Q: What does ωB97M-V//ωB97X-D3(BJ) give for the gas-phase ion-pair dissociation e⁻ + GeHBr → GeH⁺ + Br⁻ + e⁻ (remark: not checked against measurements)?
A: The thermochemical threshold at 0 K is 7.82 eV.

Task: estimate the HISS result for interstitial Rh in 4H-SiC (P63mc) (net spin 1 μB at charge +2 and 2 μB at charge +1) (remark: the spin is unsure; such values missed their lab check).
Answer: emission linewidth at 0 K for electron capture by the +2 charge state 0.39 eV

Task: estimate the dielectric-dependent range-separated hybrid r2SCAN result for a complex of W-site vanadium and a neighboring hydrogen adatom in freestanding single-layer 2H-WS₂ (remark: the same atoms are lower as another defect; a charge is only barely stable; such values missed their lab check).
Answer: (+1/0) CTL above the VBM 0.09 eV, (+1/0) CTL below the CBM 2.84 eV and charge-state transition energy E(+1/0) on the absolute vacuum scale -6.34 eV

Task: estimate the r2SCAN with HSE06 band edges result for the Cu interstitial in cubic yttrium oxide (growth conditions chosen to minimise the dopant's formation energy, Cu chemical potential 0 eV referenced to the element) (remark: a lower state may be missing; not checked against measurements).
Answer: defect formation energy of the +3 charge state for EF at the valence band edge -2.55 eV, defect formation energy of the +2 charge state for EF at the valence band edge -1.90 eV, defect formation energy of the +1 charge state for EF at the valence band edge -0.57 eV and formation energy for EF in the middle of the band gap 2.26 eV